DFT results

Within phonons at Γ and the response to a field (r²SCAN+U), ilmenite-type VCuO3 (space group R-3) is found to have a static permittivity, as AMSET was given it of 30.0 and a polar phonon's effective energy of 53 meV.